DFT results

Formula	Case	Functional	Remark	ΔQ relative to Ta self-diffusion (ΔE_m − E_b, vacancy mechanism, E_b > 0 for attraction) [eV]
Rh on Ta's site in amorphous Cu50Ta50	mean over sites	RPBE on r2SCAN geometries	the same calculation in r2SCAN missed its lab check; a learned potential made the glass; only 2 sites gave a value; sites were chosen for an easy hop of the host's atom	0.69
Si on Ta's site in amorphous Ta50Si20N30	mean over sites	DFT (r2SCAN)	not checked against measurements; a learned potential made the glass; some hops differ from the host atom's; some hops end in hardly any well; only 2 sites gave a value; sites were chosen for an easy hop of the host's atom	-1.33
Ag atom occupying an Ta site in amorphous Cu50Ta50	mean of the per-site values	DFT (r2SCAN)	this method missed its lab check; a learned potential made the glass; only 2 sites gave a value; sites were chosen for an easy hop of the host's atom	-0.28
W atom occupying an Ta site in amorphous Cu50Ta50	mean of the per-site values	PBEsol on r2SCAN geometries	the same calculation in r2SCAN missed its lab check; a learned potential made the glass; some hops don't start from their lowest state; only 2 sites gave a value; sites were chosen for an easy hop of the host's atom	0.70
Al atom occupying an Ta site in amorphous Ru50Ta50	mean of the per-site values	PBEsol on r2SCAN geometries	the same calculation in r2SCAN missed its lab check; a learned potential made the glass; only 1 site gave a value; sites were chosen for an easy hop of the host's atom	-1.02
Ag atom occupying an Ta site in amorphous TaC	mean of the per-site values	PBEsol on r2SCAN geometries	not checked against measurements; a learned potential made the glass; some hops differ from the host atom's; other atoms move most in some hops; some hops don't start from their lowest state; only 2 sites gave a value; sites were chosen for an easy hop of the host's atom	-1.13
Al atom occupying an Ta site in amorphous Cu50Ta50	mean of the per-site values	DFT (r2SCAN)	this method missed its lab check; a learned potential made the glass; only 2 sites gave a value; sites were chosen for an easy hop of the host's atom	-0.10
Y atom occupying an Ta site in amorphous Ru50Ta50	mean of the per-site values	DFT (r2SCAN)	this method missed its lab check; a learned potential made the glass; only 1 site gave a value; sites were chosen for an easy hop of the host's atom	-1.18
Mo atom occupying an Ta site in amorphous Ni50Ta50	mean of the per-site values	RPBE on r2SCAN geometries	the same calculation in r2SCAN missed its lab check; a learned potential made the glass; only 2 sites gave a value; sites were chosen for an easy hop of the host's atom	0.54
Ir atom occupying an Ta site in amorphous Ru50Ta50	mean of the per-site values	RPBE on r2SCAN geometries	the same calculation in r2SCAN missed its lab check; a learned potential made the glass; only 1 site gave a value; sites were chosen for an easy hop of the host's atom	0.32
Mo atom occupying an Ta site in amorphous TaN	mean of the per-site values	RPBE on r2SCAN geometries	not checked against measurements; a learned potential made the glass; other atoms move most in some hops; some hops don't start from their lowest state; the electronic state varies in some hops; some hops differ from the host atom's; sites were chosen for an easy hop of the host's atom	-0.20
Mg atom occupying an Ta site in amorphous Cu50Ta50	mean of the per-site values	PBEsol on r2SCAN geometries	the same calculation in r2SCAN missed its lab check; a learned potential made the glass; only 1 site gave a value; sites were chosen for an easy hop of the host's atom	-1.24
Pd atom occupying an Ta site in amorphous Ru50Ta50	mean of the per-site values	DFT (r2SCAN)	this method missed its lab check; a learned potential made the glass; only 2 sites gave a value; sites were chosen for an easy hop of the host's atom	0.19
Ir atom occupying an Ta site in amorphous Ta50N32O18	mean of the per-site values	DFT (r2SCAN)	not checked against measurements; a learned potential made the glass; some hops end in hardly any well; some hops differ from the host atom's; other atoms move most in some hops; sites were chosen for an easy hop of the host's atom	0.13
Au atom occupying an Ta site in amorphous Ta50C25N25	mean of the per-site values	RPBE on r2SCAN geometries	not checked against measurements; a learned potential made the glass; some hops don't start from their lowest state; some hops differ from the host atom's; only 1 site gave a value; sites were chosen for an easy hop of the host's atom	-1.27
Ru atom occupying an Ta site in amorphous Ir45Ta55	mean of the per-site values	DFT (r2SCAN)	this method missed its lab check; a learned potential made the glass; only 2 sites gave a value; sites were chosen for an easy hop of the host's atom	1.05